Calculated properties

MS-B86bl predicts that Sc4Ta2BC3 in P1 (remark: doubtful: it includes the strain energy of another functional's geometry) has an energy of mixing from Sc2TaC2 and Sc2TaB2 in the C2/c structure of -2.402 meV/atom.